Simulation summary

Task: estimate the DFT-PBEsol result for tetragonal Pt5Ni2 in I4/mmm (+1.5% uniaxial strain along [110], other dimensions held).
Answer: average DOS within approximately ±0.2 eV of the Fermi level 1.758 states/eV per atom, spin polarization near the Fermi level -16.23 %, maximum local spin moment 0.626 Bohr magnetons, E_strain 3.559 meV per atom and σ (uniaxial, tension positive) 5.220 GPa

Q: What does DFT-r2SCAN give for orthorhombic Sc2Ni2Zn in Immm?
A: The average DOS within approximately ±0.2 eV of the Fermi level is 0.600 states/eV per atom.

Task: estimate the r2SCAN+D3(BJ) result for monoclinic NbCdI4 in C2/m (remark: doubtful: a missing or small moment may come from starting with too little spin, or none).
Answer: average DOS within approximately ±0.2 eV of the Fermi level 0.759 states/eV per atom

Q: What does DFT-r2SCAN give for Ga2B2As3Sb in P3m1 (-2% biaxial strain in the (10-10) plane)?
A: The average DOS within approximately ±0.2 eV of the Fermi level is 0.130 states/eV per atom, the E_strain is 9.194 meV per atom and the average in-plane normal stress (+ tensile, − compressive) is -3.990 GPa.

Q: What does DFT-HSE06 give for tetragonal Pt2CoAl3 in P4/mmm?
A: The average DOS within approximately ±0.2 eV of the Fermi level is 0.227 states/eV per atom.

Task: estimate the DFT (LDA) result for bcc Al (at 10 GPa).
Answer: average DOS within approximately ±0.2 eV of the Fermi level 0.387 states/eV per atom and ⟨v_F⟩ 15.98 10⁵ m/s

Q: What does DFT (LDA) give for tetragonal CrW2CN2 in I4/mmm?
A: The average DOS within approximately ±0.2 eV of the Fermi level is 0.613 states/eV per atom.

Q: What does LAK give for hexagonal MnFeGe (+3% uniaxial strain along [1-100])?
A: The average DOS within approximately ±0.2 eV of the Fermi level is 0.476 states/eV per atom, the spin polarization near the Fermi level is -30.87 % and the maximum local spin moment is 3.485 Bohr magnetons.

Task: estimate the MS-B86bl result for MgCuSTe in P4/mmm.
Answer: average DOS within approximately ±0.2 eV of the Fermi level 0.422 states/eV per atom and ⟨v_F⟩ 4.809 10⁵ m/s

Q: What does DFT-r2SCAN give for orthorhombic RePd5 in Cmmm?
A: The average DOS within approximately ±0.2 eV of the Fermi level is 0.862 states/eV per atom.

Q: What does DFT-PBEsol give for full-Heusler MnNi2Sb (+1% uniaxial strain along [001])?
A: The average DOS within approximately ±0.2 eV of the Fermi level is 0.549 states/eV per atom, the ⟨v_F⟩ is 4.532 10⁵ m/s, the spin polarization near the Fermi level is -10.86 %, the maximum local spin moment is 3.490 Bohr magnetons, the E_strain is -0.116 meV per atom and the σ (uniaxial, tension positive) is -0.120 GPa.

Task: estimate the MS-B86bl result for cubic Ti3PtO in Pm-3m.
Answer: average DOS within approximately ±0.2 eV of the Fermi level 0.701 states/eV per atom, spin polarization near the Fermi level 44.67 % and maximum local spin moment 0.310 Bohr magnetons